Simulation summary

HSE06+D3(BJ) predicts that MgV2Cl6 in C2/m (remark: not the ground state; doubtful) has a hole mass (harmonic mean over directions) of 5.472 m_e. DFT-r2SCAN gives Ga4Ag4TeSSe6 in P1 a density of states within about 0.4 eV of the Fermi level of 0.154 states/eV per atom. DFT-HSE06 gives a (11-20)-oriented surface of Ga4PdRh2Y in R-3m (slab thickness = 10.5 Å) a calculated band gap of 0.00 eV. r2SCAN+SOC predicts that a Te dopant on an As site (Te_As) (site 1 of 2) in Nb4AsP3 in Cm (on 1 of 4 sublattice sites) (remark: doubtful: the average over energy may be far from the value at the Fermi level itself, and can even change the other way) has a density of states within about 0.4 eV of the Fermi level of 0.274 states/eV per atom. DFT-HSE06 gives a (010)-oriented surface of Sn4CuNiCa2 in Amm2 (slab thickness = 10.9 Å) a work function of 3.84 eV. vdW-DF3-opt1 gives SnZn2Mg3 in P4/mmm (remark: doubtful) a density of states within about 0.4 eV of the Fermi level of 0.337 states/eV per atom. DFT-PBEsol gives C substituting for N (site 2 of 2) in TaWN in P31m (1 in 9) a density of states within about 0.4 eV of the Fermi level of 0.498 states/eV per atom. TM gives a (110)-oriented surface of Heusler AlFe2Ti (slab thickness = 8.1 Å) (remark: doubtful) a work function of 4.61 eV. mBEEF gives neutral antisite Sr on the Ca sublattice (Sr_Ca) (site 2 of 2) in YCa2SrSe4 in P2/m (supercell size: 32 atoms) a density of states within about 0.4 eV of the Fermi level of 0.273 states/eV per atom. AM05 gives a neutral vacant Nb site (Va_Nb) in VNbB in I4/mmm (supercell size: 30 atoms) a density of states within about 0.4 eV of the Fermi level of 0.524 states/eV per atom. DFT-r2SCAN predicts that an In dopant on a Si site (In_Si) in GaFe2Si in P4/mmm (on 1 of 8 sublattice sites) (remark: doubtful: the cells may be in different spin or electronic states, so their differences needn't come from the stated change) has a density of states within about 0.4 eV of the Fermi level of 0.576 states/eV per atom, a spin polarisation near the Fermi level of -31.28 %, a net spin moment of the cell of 4.007 μB and a largest spin moment on one atom of 1.420 μB. DFT-PBEsol predicts that the (001) surface of TiCoGa2 in Cmcm (6.2 Å film) has a surface energy of 2.01 J/m2. DFT-PBEsol predicts that Zr2MoRh in Fm-3m (remark: doubtful) has a density of states within about 0.4 eV of the Fermi level of 0.834 states/eV per atom. SOGGA predicts that a (010)-oriented surface of Rh2W in Pnma (slab thickness = 8.7 Å) has a density of states within about 0.2 eV of the Fermi level of 0.974 states/eV per atom. DFT-r2SCAN gives Al2NiPt2Ru3 in P4/mmm a lattice constant a of 2.771 Å, a lattice constant c of 14.06 Å, a density of 12.40 g/cm³, a mean distance to the nearest neighbour of 2.601 Å and a mean distance from Ni to its 12 nearest neighbours of 2.579 Å. DFT-HSE06 gives a (100) thin film of Zn2Ag2La (thickness t ≈ 8 Å (ordered-cell indices)) a work function of 3.45 eV.